DFT results

Crystal & Space group & Case & Functional & Remark & Result \\
\hline
monoclinic Cd3GeIn2O8 & Cm, #8 & uniaxial [100] strain of -2% & MACE-MPA-0 (machine-learned potential) & - & cell volume per atom 14.1 Å³/atom \\
trigonal ClSbSn & P3m1, #156 & under 2 GPa & DFT-LDA & doubtful & D(E) averaged from about 0.2 eV below to about 0.2 eV above E_F 0.312 states/eV per atom \\
trigonal AsCd2I & P3m1, #156 & - & DFT (PBEsol) & - & D(E) averaged from about 0.2 eV below to about 0.2 eV above E_F 0.152 states/eV per atom; mean carrier speed at the Fermi energy 4.351 10⁵ m/s \\
monoclinic CoGe2Ni3Si2 & Pm, #6 & biaxial ε_∥ = +1.5%, (001) plane & DFT (PBEsol) & - & D(E) averaged from about 0.2 eV below to about 0.2 eV above E_F 0.293 states/eV per atom; energy difference ΔE with respect to the unstrained lattice 4.859 meV atom⁻¹; average of the two in-plane principal stresses (tension taken as positive) 4.095 GPa \\
orthorhombic FeO12TaV4 & Cmmm, #65 & - & DFT (PBE) & not the ground state & net magnetic moment μ 0.39 μB per atom \\
tetragonal Fe2IrNi5 & I4/mmm, #139 & under 4 GPa & DFT (PBE) & doubtful & D(E) averaged from about 0.2 eV below to about 0.2 eV above E_F 0.808 states/eV per atom \\
monoclinic ordered In0.75Al0.25As & Cm, #8 & - & CHGNet 0.3.0 (machine-learned potential) & - & cell volume per atom 27.9 Å³/atom \\
monoclinic ordered YTa0.5Nb0.5O4 & C2, #5 & biaxial ε_∥ = +2.4%, (010) plane & SevenNet-l3i5 (machine-learned potential) & - & energy difference ΔE with respect to the unstrained lattice 12.91 meV atom⁻¹; average of the two in-plane principal stresses (tension taken as positive) 6.514 GPa \\
monoclinic CuO6Sn5 & Cm, #8 & - & MACE-MPA-0 (machine-learned potential) & - & minimum optical phonon frequency ω_min at the Γ point (imaginary modes negative) 38.22 cm⁻¹ \\
CdZnSSe & P3m1 & -1% biaxial strain in the (0001) plane & DFT-LDA & - & cell volume per atom 22.3 Å³/atom \\
rhombohedral ordered Na0.5Li0.5Ta0.5Nb0.5O3 & R3, #146 & biaxial ε_∥ = +3.6%, (0001) plane & PET-MAD-S 1.6+D3(BJ) (machine-learned potential) & - & cell volume per atom 11.8 Å³/atom \\
rhombohedral CuO2Zn & R3m, #160 & - & revPBE & - & cell volume per atom 12.3 Å³/atom \\